Computed values

formula  symmetry  system  theory  result  experimental value
Mg2Li4Na2O5  P42/mnm, #136  -  r2SCAN+U  magnetic moment 0.00 Bohr magnetons per atom  -
MnCo3F12  P-1, #2  -  r2SCAN+U  volume per atom 11.9 Å³ per atom  -
SrBiRuO6  P312  -  r²SCAN  volume per atom 14.9 Å³ per atom  -
barium manganite  P-6m2, #187  -  HSE06  theoretical smallest direct band-gap energy Eg,dir 3.53 eV; theoretical E_gap with SO coupling 3.53 eV  -
PdCuO2  I41/amd, #141  -  r2SCAN+U  magnetic moment 0.00 Bohr magnetons per atom  -
VRuYO6  Pc, #7  -  r²SCAN  volume per atom 12.2 Å³ per atom  -
PtZr4Si4 (0 0 1)  C2/m, #12  -  r²SCAN  surface formation energy 1.91 J m-2  -
IrLuO4  C2/m, #12  -  r²SCAN  E_form -2.11 eV/atom  -
SnCuP  R3m, #160  -  HSE06+D3  volume per atom 17.9 Å³ per atom  -
strontium tetraborate  C2, #5  -  G₀W₀@r2SCAN  theoretical Eg,dir − Eg (G0W0, no excitonic effects) 0.44 eV  -
AsTeCl  P3c1, #158  -  r2SCAN+rVV10  E_form -0.39 eV/atom  -
Ti5As2  Pmc21  -  r2SCAN+rVV10  E_form -0.84 eV/atom  -
Cs2Au2HgBi2  C2/m  -  HSEsol  theoretical band-gap energy 1.77 eV  -
barium hexaboride (1 1 0)  Pm-3m, #221  -  r²SCAN  surface formation energy 2.27 J m-2  -
hexagonal osmium monoboride  -  -  r²SCAN  density 16.18 g cm⁻³; ΔE vs. competing phases -16 meV atom⁻¹; cohesive energy per atom 7.42 eV/atom; D(EF) 0.24 per eV per atom  -
NaMnAs  P4/nmm  transition: Néel  r2SCAN linear response  molecular-field Néel point from a linear-response calculation 1225 K; Curie-Weiss temperature from linear response -2442 K  -
SnScCuS3  Cmc21, #36  -  r2SCAN+rVV10  magnetic moment 0.00 Bohr magnetons per atom  -
CsSrFe3O6  P21  -  HSE06  theoretical band-gap energy 4.21 eV  -
titanium(III) oxide  C2/c, #15  -  r2SCAN+U  shear modulus G 76 GPa; Young's modulus 203 GPa  Ti2O3 (α-Al2O3 type, R-3c): shear modulus = 93.92 GPa (300 K, Hill average of single-crystal constants, ultrasonic pulse)
NbO2F  P42/m  -  a fit to the RPA's screening (on r2SCAN's bands)  inverse range of the dielectric screening 1.21 Å⁻¹  -
V3O4 (1 0 0)  I4132, #214  -  r²SCAN  VBM depth below vacuum 3.17 eV  -
MoYBO6  P21, #4  -  r²SCAN  shear modulus G 30 GPa; Young's modulus 84 GPa  -
Al6In5ScO18  Pmc21, #26  -  r²SCAN  magnetic moment 0.00 Bohr magnetons per atom  -
ordered LiHg0.5Cd0.5Bi  P21/m, #11  -  r2SCAN+D4  volume per atom 26.6 Å³ per atom  -